Crystal & Space group & System & Method & Remark & Result \\
\hline
(50$\bar{5}$1) TB in TaN (WC structure) & - & - & r2SCAN & not checked against measurements; a lower structure may exist & grain boundary energy 2.638 J m⁻²; excess volume divided by interface area, δV 0.40 Å \\
hydroxylated α-Al2O3(1-102), with 4.1 terminal OH and 4.1 bridging OH per nm² & - & C atom (bonded to H and 2 C; 3.2 Å above the adsorbate-free surface's top heavy atom) of intact adsorbed pyridine, coverage 0.82 per nm² & r2SCAN on r2SCAN+rVV10 geometries & - & initial-state Bader charge of C (no core hole) -0.04 e; atoms-in-molecules (AIM) charge on C with the core vacancy present and its charge counted -1.23 e; extra electrons in the adsorbate's Bader volumes with the core hole relative to the ground state (overestimate of charge transfer) 0.15 \\
amorphous InGaZnO_x (In/Ga/Zn molar ratio 2/1/2) & - & Zn atom (bonded to 4 O; 3.28 Å from the defect) at an O vacancy with one H 3.5 Å away (charge -1; as H on metal; the missing O was bonded to 1 In, 1 Ga and 1 Zn; the metals nearest to the vacant site are Zn at 1.7 Å, In at 1.9 Å, In at 2.4 Å, Zn at 3.3 Å and In at 3.4 Å) & HSE06 on r2SCAN geometries & such values missed their lab check; a learned potential made the glass; it may ionize in a larger cell; metals trap two of the electrons, and in HSE06 such forms are almost never as stable as charge +1 & ⁶⁷Zn quadrupolar coupling constant C_Q -31.2 MHz \\
Ti atom dissolved interstitially in amorphous HfAl$_{2}$O$_{5}$ & - & q = +4, mean over supercells & DD-PBE0 on r2SCAN geometries & not checked against measurements; a learned potential made the glass; a lower path may be missing & barrier for 10 Å migration out of its deepest site 5.08 eV \\
4H-SiC & - & Be–Be complex ($\mathrm{Be_{Si}}$–$\mathrm{Be_{Si}}$), 4H polytype, charge -1, spin 1/2, on the hexagonal site of Si and the hexagonal site of Si, about C1 symmetry, nucleus: Si with 4 C at 1.87 to 1.89 Å, 1.87 Å from the atom with the most spin & r2SCAN on HSE06 geometries & the isotropic part lacks core polarization & ²⁹Si a$_{iso}$ 21.5 MHz; ²⁹Si anisotropic hyperfine parameter b (with A∥ = a + 2b) 0.54 MHz \\
oxidative addition RhH(PF$_{3}$)$_{3}$(g) + SiH$_{2}$Cl$_{2}$(g) → RhH(SiH$_{2}$Cl)Cl(PF$_{3}$)$_{3}$(g) & - & - & PBE0-D3(BJ)//ωB97X-D3(BJ) & the same calculation in ωB97M-V missed its lab check on transition metals' reaction enthalpies; the path may end in a higher isomer of the product & molar reaction enthalpy Δ$_{r}$H at T = 298 K -23.0 kJ mol⁻¹ \\
diamond-cubic Ge & - & B–Bi complex ($\mathrm{B_{Ge}}$–$\mathrm{Bi_{Ge}}$), at the measured lattice, charge 0, C3v symmetry, local vibrational mode: the highest of 2, 2-fold degenerate & RPBE & - & harmonic vibrational frequency (64-site supercell, single k-point) 551 cm-1 \\
the gas-phase protolysis MoO(CH3O)2Cl2 + CH3OH → MoO(CH3O)3Cl + HCl & - & - & r2SCAN-D4//ωB97X-D3(BJ) & the same calculation in ωB97M-V missed its lab check on transition metals' reaction enthalpies & molar reaction enthalpy Δ$_{r}$H at T = 298 K 14.1 kJ mol⁻¹ \\
nitrogen vacancy near the a-Al$_{2}$O$_{3}$/a-Si$_{3}$N$_{4}$ interface & - & within a-Si$_{3}$N$_{4}$, 5.2 Å beyond interface 2, first shell of 3 Si & HISS & one site in one model; a metastable level in HSE06; the same calculation in HSE06 missed its lab check & ε(+2/+1) − E$_{VBM}$, a-Si$_{3}$N$_{4}$ 0.67 eV; ε(+1/0) − E$_{VBM}$, a-Si$_{3}$N$_{4}$ 3.01 eV; ε(0/-1) − E$_{VBM}$, a-Si$_{3}$N$_{4}$ 2.73 eV; ε(-1/-2) − E$_{VBM}$, a-Si$_{3}$N$_{4}$ 3.82 eV \\
*Mo(CH$_{2}$CHCHCH$_{2}$)$_{3}$ → *Mo(CH$_{2}$CHCHCH$_{2}$)$_{2}$(CH$_{2}$CHCCH$_{2}$) + *H on CO*-precovered Mo(110), 9.1 CO* nm⁻² & - & 1.75 nm² surface supercell & harmonic transition-state theory on rev-vdW-DF2 & this method missed its lab check on clean surfaces' barriers; any barrier to entering the layer is left out; may be too fast, as any rise to the separated fragments isn't counted & log10 of the reactive sticking probability at 300 °C, assuming no blocking by the layer -4.0 \\
amorphous Si-O-C network in which 9% of the atoms are C and none are H (model stoichiometry Si$_{42}$C$_{10}$O$_{64}$) & - & reaction Si-O + CH3OH → Si-OCH3 + H-O of one molecule with one Si-O bond, transition state for one 1.67 Å Si–O bond chosen for a low TS energy, attacked Si bonded to 4 O, leaving O bonded to 2 Si with a bond angle of 158° & r2SCAN+rVV10 & the glass is a bond-switching model & Bader charge on Si at the site of attack 3.25 e; Bader effective charge of the departing O atom -1.56 e; AIM charge on the oxygen atom from the reactant molecule -1.33 e; AIM charge on the hydrogen atom being transferred 0.68 e \\
(OH + H)/Si(100)-(2×1) (one pair per dimer, all OH on one side of the row) & - & Ge atom (in Cl3Ge; bonded to 3 Cl, and to Si of the surface) of reacted GeCl4 (split into Cl3Ge (on Si) and Cl (on Si)), adsorbed at an areal density of 0.85/nm² & PBEsol ΔSCF on r2SCAN+rVV10 geometries & not checked against measurements; the surface is metastable, as it has a lower form; includes a rearrangement of the slab; a 3p hole stands in for the 3d one; other products may be lower & shift in Ge 3d5/2 core ionisation energy relative to germanium attached to 4 Cl in GeCl$_{4}$ gas -3.39 eV \\
Zn$_{7}$MgSe$_{8}$ & No. 216 & Pb dopant on a Mg site, chemically ordered alloy & DD-RSH-CAM & - & nearest-neighbour distance d$_{NN}$ of Pb (neighbour: Se), charge +2 2.62 Å; lead displacement from the lattice site in the +2 charge state 0.03 Å; nearest-neighbour distance d$_{NN}$ of Pb (neighbour: Se), charge +1 2.73 Å; lead displacement from the lattice site in the +1 charge state 0.03 Å; nearest-neighbour distance d$_{NN}$ of Pb (neighbour: Se), charge 0 2.82 Å; lead displacement from the lattice site in the 0 charge state 0.25 Å \\
gas-phase reaction Ta(CH$_{3}$O)$_{3}$F$_{2}$ + CH$_{3}$OH → Ta(CH$_{3}$O)$_{4}$F + HF & - & - & PBE0-D3(BJ)//ωB97X-D3(BJ) & the same calculation in ωB97M-V missed its lab check on activation energies; the saddle lies below the separated products; a lower saddle may exist & 298 K activation enthalpy for the singlet channel measured from the separated-reactant asymptote 4.0 kJ mol⁻¹ \\
Cu at the Σ3(112)[1$\bar{1}$0] symmetric tilt GB in fcc Al & - & replacing Al, 1.28 solute atoms per nm² & LAK + Landauer transport & the same calculation in r2SCAN missed its lab check on pure metals' clean boundaries; the solute changed the boundary's structure; may not be converged & added area-specific resistance vs. the undoped boundary -0.032 fΩ m²; RA 0.319 fΩ m²; mean electron reflectivity 30.7 %; specific Landauer conductance (per unit area) 0.9629 ×10¹⁵ S/m² \\
gaseous SbH2(NiPr2) & - & name: (diisopropylamido)dihydridoantimony & B2GP-PLYP-D3(BJ)//ωB97X-D3(BJ) & not checked against measurements & VIE 7.70 eV \\
beta-Ga$_{2}$O$_{3}$ (010) (clean surface) & - & O atom (in OH; bonded to H, and to 2 Ga of the surface) of the adsorbed product of the step H2O → OH* + H* (H2O dissociates at a bond to H), adsorbed at an areal density of 0.73/nm² & PBEsol ΔSCF on r2SCAN+rVV10 geometries & its lab check passed, but had no case like this; the surface is metastable, as it has a lower form; the product may have lower forms & O 1s BE (vs. E$_{vac}$ of the adsorbate-free surface, one-point calibration to experiment) 538.29 eV; O 1s binding energy shift relative to the substrate peak 1.86 eV \\
an N dangling bond (backed by two Si) with S in place of the N near the interface of Si2N2O on Si(001) & - & 0.4 Å into the amorphous Si2N2O from interface 1 & HSE06 & one site in one model; a metastable level; the defect moves or rebonds away from this site; a nearby site is lower; a lower state of another sort isn't counted; includes a wider rearrangement of the stack; its depth differs with its charge; this method missed its lab check & trap energy E$_{T}$ − E$_{V}$ for the +2/+1 transition, referenced to the Si valence band 0.83 eV \\
polar orthorhombic (Pca21) Hf$_{0.5}$Zr$_{0.5}$O$_{2}$ with Sc on 12.5% of the cation sites and W on 6.25% of the cation sites & - & unstressed, one Hf$_{13}$Zr$_{13}$Sc$_{4}$W$_{2}$O$_{64}$ SQS, uniform polarization inversion, SA-type oxygen displacement across the cation planes, Pbcm structure on the path & r2SCAN & not checked against measurements & energy barrier to polarisation reversal, ΔE$_{b}$ 174.3 meV per formula unit; energy offset of the reversed-polarization state from the starting state, without dopant migration 0.8 meV per formula unit; half of the polarisation reversal 2P_s along the c-axis 72.9 μC cm⁻² \\
free-standing TiO$_{2}$(110) thin film (rutile, P42/mnm, 4 cation layers) & - & 2×1 cell, 1 × (O → 2 Cl) on each face, 38 Å² cell & r2SCAN on r2SCAN+rVV10 geometries & not checked against measurements; these methods wrongly put other TiO2 phases below rutile & excess energy over bulk rutile (P42/mnm) and free HCl and H$_{2}$O at 0 K 96.8 meV per cation \\
hydroxylated α-cristobalite SiO$_{2}$(101) (single silanols, 4.9 OH/nm²) & - & Sb atom (in C8H23OSb2Si2; bonded to 2 Si and Sb) of the adsorbed product of the step O-Sb(OEt)2* + Sb(SiMe3)3 → O-Sb(OEt)(Sb(SiMe3)2)* + SiMe3(OEt) (earlier: Sb(OEt)3 binds at O-H and loses OEt as EtOH), adsorbed at an areal density of 0.61/nm² & r2SCAN ΔSCF on r2SCAN+rVV10 geometries & not checked against measurements; the product may have lower forms; less sure, as electrons probably drifted into a level that the hole pulls down & core-level Sb 3d5/2 binding-energy shift (relative to Sb bonded to 3 Si in gaseous Sb(SiMe3)3) 0.46 eV; final-state (screening) part of the Sb 3d5/2 shift (relative to Sb bonded to 3 Si in gaseous Sb(SiMe3)3) -0.70 eV \\
2-atom cobalt cluster supported on β-Si$_{3}$N$_{4}$(10$\bar{1}$0) bearing 4.5 NH$_{2}$ and 4.5 NH per square nanometre & - & lowest-lying isomer found, unreacted with the support & rev-vdW-DF2 & the same calculation in r2SCAN+rVV10 missed its lab check; may include a change of the surface itself; an atom lies within the surface & binding energy per atom relative to isolated adatoms (positive = bound) 1.09 eV; binding energy of one atom to the rest of the adsorbed cluster, relative to an isolated adatom (positive if bound) 2.18 eV \\
amorphous In-Zn-O with In:Zn = 2:1 & - & O atom (neighbours Zn at 1.93 Å (which has 4 O), Zn at 2.12 Å (4 O), In at 2.12 Å (5 O), In at 2.24 Å (6 O)), no defects, quench #6, broadening = 1 eV, energy calibrated to expt. ZnO peak & r2SCAN with a full core hole & not checked against measurements; a learned potential made the glass & O K-edge XAS peak cross-section (1st of 2 peaks) 1.15 Mb; O K-edge absorption cross section at the 2nd of 2 peaks 0.82 Mb \\
alpha-PbO$_{2}$-type polymorph of TiO$_{2}$ with 4 magnesium and 8 antimony co-substituted for titanium in every 12 formula units & - & most stable ordering identified (P$\bar{1}$), optimized at zero stress & r2SCAN+rVV10 & not checked against measurements; the α-PbO2-type cell's phonons weren't tested & mean distance between antimony and its coordinating neighbours 1.987 Å; effective coordination number of Sb 5.8; mean distance between magnesium and its coordinating neighbours 2.067 Å; effective coordination number of Mg 5.9 \\